Calculations on a neutral Y-on-Ga antisite (YGa) in Sn₂Ga₃NiY₃ (P31m) (27-atom supercell) with GGA-PBEsol yield a density of electronic states g(E) within roughly 0.4 eV on either side of the Fermi level of 0.506 states/eV per atom.
Calculations on I at the Se position (ISe) (next to 3 Sn) in Sn₃TaS₄Se₄ (P2/m) (substitution level 1/8) with GAM (remark: doubtful: it includes the strain energy of another functional's geometry) yield a substitution energy of 0.1 eV.
Calculations on Ir₅Nb₂Ta₂ (Immm) with GGA-PBEsol yield a formation enthalpy of -0.5 eV atom⁻¹.
With GGA-PBEsol, we obtain for the (11-20) surface of CuYbSb (P6₃mc) (film thickness 4.5 Å) an electron affinity (EA) of 3.3 eV.